Computed values

At the DFT (PBEsol) level, a Fe-for-Cu substitution in trigonal Al2Cu (P-3m1) (1 out of 9) shows a density of states within about 0.4 eV of the Fermi energy of 0.339 states/eV per atom, a spin polarization near E_F of -18.81 %, a cell spin magnetic moment of 1.428 Bohr magnetons and a maximum site-projected spin moment of 1.506 Bohr magnetons. At the DFT (r2SCAN) level, the neutral Li interstitial in orthorhombic SrCu2O3 (Cmmm) (36-site supercell, all Δμ = 0 relative to the elemental phases) shows a formation energy E_f of -1.3 eV. At the DFT (r2SCAN) level, a (010) slab of orthorhombic CoNiB2 (Amm2) (slab thickness = 8.6 Å) shows an electron work function of 5.0 eV. At the r2SCAN+D3(BJ)-ATM level, a Cl-for-S substitution (site 2 of 7) in monoclinic ordered MoS1.75Se0.25 (Cm) (with 7.14% chlorine) shows a theoretical maximum gap around the Fermi energy of 0.664 eV and a theoretical HOMO-LUMO gap of 0.000 eV. According to MACE-MPA-0 (machine-learned potential), a neutral vacancy on the Ge sublattice in orthorhombic ordered TiSi0.75Ge0.25 (Fmmm) (32-site supercell, all Δμ = 0 relative to the elemental phases) has a formation energy E_f of 1.5 eV. At the GFN1-xTB (tight binding) level, Ga substituting for Si in Si2CGe (P-4m2) (25% Ga) shows a density of states within about 0.4 eV of the Fermi energy of 0.158 states/eV per atom. According to PW91, a neutral vacancy on the Se sublattice in trigonal Cd3S2Se (P31m) (36-site supercell, all Δμ = 0 relative to the elemental phases) (remark: doubtful: it includes the strain energy of another functional's geometry) has a formation energy E_f of 2.1 eV. According to PET-OMAD-S (machine-learned potential), a two-dimensional (2D) nanosheet of monoclinic ordered Sn0.5Ge0.5Se (P2_1/m) (layer count 1) (remark: doubtful: it includes the strain energy of another functional's geometry) has a ΔE_f of -0.2 eV atom⁻¹.